Simulation summary

Within G0W0@ωB97X-D3(BJ)//ωB97X-D3(BJ), gaseous SiCpF (name: (cyclopentadienyl)fluorosilicon) (remark: not checked against measurements) is found to have a binding energy of the occupied level numbered 10 from the HOMO, degenerate sets counted once of 22.9 eV, a binding energy of the occupied level numbered 11 from the HOMO, degenerate sets counted once of 27.4 eV and a binding energy of the occupied level numbered 12 from the HOMO, degenerate sets counted once of 36.2 eV.